First-principles data

A Zn atom (bonded to 4 O; 3.35 Å from the defect) at interstitial H (charge -1; as H on metal; nearest metals Zn at 1.6 Å, Zn at 1.9 Å, Zn at 2.1 Å, Zn at 3.0 Å and Zn at 3.1 Å) in amorphous In-Zn-O with In:Zn = 1:5 was studied in HSE06 on r2SCAN geometries (remark: such values missed their lab check; a learned potential made the glass; usually not the lowest form at this charge), where its ⁶⁷Zn NMR quadrupolar coupling parameter C_Q equals -20.8 MHz.